Simulation summary

DFT-PBEsol predicts that lithium iron fluoride (LiFeF6) (#149) (in the LiRuF6 lattice) (remark: without LO-TO splitting) has an ω_max(Γ) of 660 cm⁻¹.

SevenNet-0 (machine-learned potential) predicts that tin nitride (SnN) (#189) (remark: without LO-TO splitting) has an ω_max(Γ) of 582 cm⁻¹.

SevenNet-0+D3(BJ) (machine-learned potential) predicts that sodium niobium selenide (NaNbSe3) (#148) (remark: without LO-TO splitting) has an ω_max(Γ) of 248 cm⁻¹.

DFT-r2SCAN predicts that aluminum tantalum oxide (AlTaO4) (#216) (in the AlVO4 lattice) (remark: without LO-TO splitting) has an ω_max(Γ) of 1249 cm⁻¹.

DFT-PBEsol predicts that TaMo5 intermetallic (#10) (+2% [100] uniaxial strain) (remark: doubtful: it relaxed to a cell whose proportions differ from the given one's by over 8%; without LO-TO splitting) has an ω_max(Γ) of 270 cm⁻¹.

DFT-HSE06 gives Y3Zn2Al intermetallic (#123) (remark: without LO-TO splitting) an ω_max(Γ) of 237 cm⁻¹.

DFT-r2SCAN gives tetragonal Pt2Si ([001] axis strained by +2%, remaining dimensions unchanged) (remark: without LO-TO splitting) an ω_max(Γ) of 317 cm⁻¹.

DFT-r2SCAN predicts that indium manganese zinc fluoride (In2MnZnF6) (#225) (remark: without LO-TO splitting) has an ω_max(Γ) of 472 cm⁻¹.

DFT-PBEsol gives yttrium scandium oxide (YSc3O6) (#148) (remark: without LO-TO splitting) an ω_max(Γ) of 630 cm⁻¹.

rVV10 predicts that 2H-TaSe2 (P63/mmc) (+0.8% uniaxial strain along [1-100]) (remark: without LO-TO splitting) has an ω_max(Γ) of 248 cm⁻¹.

DFT-PBEsol gives MgSc2GeO6 (P-3m1) (+1.6% biaxial strain in the (0001) plane, other dimensions held) (remark: doubtful; without LO-TO splitting) an ω_max(Γ) of 745 cm⁻¹.

DFT-HSE06 predicts that yttrium titanium indium carbide (YTi2InC) (#123) (remark: without LO-TO splitting) has an ω_max(Γ) of 615 cm⁻¹.

DFT-HSE06 predicts that La3O2S (P-3m1) (remark: without LO-TO splitting) has an ω_max(Γ) of 307 cm⁻¹.

PBEsol+D3 gives K2HOCl (#11) (remark: without LO-TO splitting) an ω_max(Γ) of 3552 cm⁻¹.

PET-OMat-S (machine-learned potential) predicts that Cu2PS4 (#121) (remark: without LO-TO splitting) has an ω_max(Γ) of 491 cm⁻¹.

DFT-r2SCAN predicts that SiN2 (Pa-3) (+1.2% biaxial strain in the (001) plane) (remark: without LO-TO splitting) has an ω_max(Γ) of 1002 cm⁻¹.

DFT-PBEsol gives lithium copper silicide (LiCu2Si) (#225) (remark: without LO-TO splitting) an ω_max(Γ) of 447 cm⁻¹.

DFT-HSE06 gives sodium lithium tantalum sulfide (Na2LiTaS4) (#111) (-1% [100] uniaxial strain) (remark: without LO-TO splitting) an ω_max(Γ) of 444 cm⁻¹.

PET-OMAD-S (machine-learned potential) predicts that zirconium titanium copper nitride (ZrTi2CuN) (#123) (remark: without LO-TO splitting) has an ω_max(Γ) of 699 cm⁻¹.

MACE-MPA-0 (machine-learned potential) gives MgPb2SnS4 (C2/m) (at 3 GPa) (remark: without LO-TO splitting) an ω_max(Γ) of 256 cm⁻¹.

DFT-HSE06 gives yttrium indium nitride (Y5InN6) (#10) (ε_biax = +2.4% in the (010) plane, all other strains zero) (remark: without LO-TO splitting) an ω_max(Γ) of 561 cm⁻¹.

PET-OMat-S (machine-learned potential) predicts that Ca4PtPd intermetallic (#12) (remark: without LO-TO splitting) has an ω_max(Γ) of 187 cm⁻¹.

DFT-HSE06 gives PdCu intermetallic (#123) (in the AuCu lattice) (remark: without LO-TO splitting) an ω_max(Γ) of 175 cm⁻¹.

HSE06+D3(BJ) predicts that ordered Ta0.75Nb0.25S2 (#166) (in the Ta3NbSe8 lattice) (remark: without LO-TO splitting) has an ω_max(Γ) of 388 cm⁻¹.